{"formula": "TiPO4", "sg": "Cmcm", "xc": "PBEsol", "ΔHf [eV atom⁻¹]": -2.62}
{"formula": "AlB7N8", "sg": "Imm2", "case": "at p = 4 GPa", "xc": "LDA", "calculated minimum vertical band gap [eV]": 2.897}